DFT results

## chlorine-terminated m-HfO2(-111) with a Cl surface density of 9.2 nm⁻², reaction Hf(NMe2)3* + Cl* + HNMe2(g) → Hf(NMe2)4* + HCl(g) at a top Hf atom (originally bonded to 4 O and 3 Cl), lateral cell area of 1.31 nm²
ωB97M-V//r2SCAN+rVV10 results
remark: not checked against measurements; a state may be metastable; includes the strain of a crowded layer; may include a rearrangement of the surface
ΔE_uptake of the ligand: 1.82 eV

## surface reaction Si2Cl6* → SiCl2SiCl3* + Cl* on the Ni-terminated δ-Ni2Si(100) surface (axes b < a < c)
RPBE//rev-vdW-DF2 results
remark: the saddle is mainly another motion than the bond's breaking
energy of the activated complex relative to the reactant in the gas phase: 0.71 eV

## a-GaZnO (Ga:Zn = 1:5), O atom (bonded to 4 Zn at 1.91 to 2.04 Å), undefected host, quenched structure no. 2
HSE06 on r2SCAN geometries results
remark: such values missed their lab check; a learned potential made the glass
nuclear quadrupole coupling constant C_Q of ¹⁷O: 2.15 MHz

## bare TiN(100) slab, reaction [CHO2]* + MoO2Cl2 → Cl* + [CHO2]MoO2Cl* at a full inhibitor layer of HCOOH (bound by HCOOH → CHO2* + ½ H2; 5.6 per nm²), surface cell area 1.78 nm², p = 10 Pa
transition-state theory on rev-vdW-DF2//r2SCAN+rVV10 results
remark: not checked against measurements; from a constrained structure, not a true saddle; in the adsorbed product the ligand only bridges to the surface; the constraint may raise the top; the product can fall back, so it assumes a further step that takes 1 s; with estimated vibrations
base-10 logarithm of the per-site net rate in s⁻¹ at 250 °C, assuming no competing reactions: -14.7
base-10 logarithm of the per-site net rate in s⁻¹ at 400 °C, assuming no competing reactions: -14.6
base-10 logarithm of the per-site net rate in s⁻¹ at 550 °C, assuming no competing reactions: -14.5